Task: estimate the r²SCAN+rVV10 result for a one-layer CuInP2Se6 sheet adopting the CuInP2S6 structure (at +4% biaxial strain, uniform polarization reversal at fixed lattice, starting with the dipole pointing up, s is the path length over all atoms) (remark: not checked against measurements).
Answer: ΔE(s = 0.39 Å) 39.5 meV per 10-atom cell, ΔE(s = 0.76 Å) 111.4 meV per 10-atom cell, ΔE(s = 1.28 Å) 136.5 meV per 10-atom cell, ΔE(s = 1.63 Å) 133.3 meV per 10-atom cell, ΔE(s = 2.07 Å) 128.1 meV per 10-atom cell and ΔE(s = 2.48 Å) 120.6 meV per 10-atom cell